Simulation summary

rhombohedral Pb2HgSnSe4 (space group R-3m) | r²SCAN | theoretical Eg: 0.2 eV
tetragonal Li2SiN2 (space group I4/mmm) | B3PW91 | theoretical Eg: 2.2 eV
rhombohedral CsBiS2 (space group R-3m) | HSE06 | theoretical Eg: 1.9 eV; vs experiment: CsBiS2 (β, CsSbS2 type, P21/c): band gap 1.43 eV
orthorhombic ordered Al0.5Ga0.5Sb0.25As0.75 (space group Pmm2), ε_biax = +1.5% in the (001) plane, all other strains zero | LDA | theoretical Eg: 0.4 eV